Calculated properties

Calculations on a Si atom (bonded to 4 O at 1.61 to 1.63 Å; 4.4 Å into the amorphous SiO2 from the interface) in a stack of SiO₂/Si(110) (model 2) with HSE06 ΔSCF (remark: atoms' shifts narrowly missed their lab check; one small model of the interface; the frozen core made Si's shifts 12% too large in test molecules; includes this model's interface dipole) yield a Si 2p binding energy shift relative to the average inside the Si layer of 4.17 eV.
With r²SCAN ΔSCF on HSE06 geometries, we obtain for a Si atom (bonded to 2 O at 1.59 to 1.62 Å and 2 N at 1.77 Å; 1.6 Å into the amorphous SiO2 from the interface at the Si face (0001) of 4H-SiC) in a stack of SiO₂/4H-SiC structure (polar faces) after nitridation (remark: atoms' shifts narrowly missed their lab check; one small model of the interface; the frozen core made Si's shifts 12% too large in test molecules; includes this model's interface dipole) a ΔBE(Si 2p) vs. the 4H-SiC interior mean of 1.82 eV.